Simulation summary

We ran LDA on ordered Al1.5In0.5S2Se (Cm, monoclinic) (remark: doubtful: it includes the strain energy of another functional's geometry) and found that its enthalpy of mixing ΔH_mix from the I41md end members In2S2Se and Al2S2Se is -2.454 meV atom⁻¹.
When AlInS2Se (Cc, monoclinic) is calculated with LDA (remark: doubtful: it includes the strain energy of another functional's geometry), the enthalpy of mixing ΔH_mix from the I41md end members In2S2Se and Al2S2Se is -5.393 meV atom⁻¹.